Computed values

Formula & Case & Method & Remark & Shift in adsorption energy vs. the clean surface (positive if weaker) [eV] \\
\hline
Ru(CH2CHCHCH2)(CO)3 adsorbed on NH-precovered Ru(0001) with 7.5 NH per nm² & surface cell area 1.59 nm² & RPBE//rev-vdW-DF2 & the same calculation in rev-vdW-DF2 missed its lab check on clean surfaces; a ligand is bound by another atom than usual; the layer has a lower arrangement that the search missed; it binds differently on the clean surface & 1.77 \\